First-principles data

Q: What does PBEsol give for Cl substituting for Ti at the coincidence interface of C54 TiSi2(001) with Ru(0001) (one solute atom per 0.79 nm², matched at 1:3 surface cells, rotated by 29.9°, Ru strained by 2% and 1.4%, with a the shortest axis and c the longest) (remark: not checked against measurements; an idealized interface, with no sites tried inside the Ru)?
A: The E_seg at the most stable segregation site, relative to a substitutional site in bulk TiSi2 (negative if bound) is -1.23 eV.

Task: estimate the r²SCAN result for Cl substituting for Si at the (101) twin boundary in C54 TiSi2 (substituting for Si 2.1 Å from the boundary plane, one solute atom per 0.80 nm², with a the shortest axis and c the longest) (remark: not checked against measurements).
Answer: solute binding energy relative to a substitutional site in bulk TiSi2, negative if bound 0.44 eV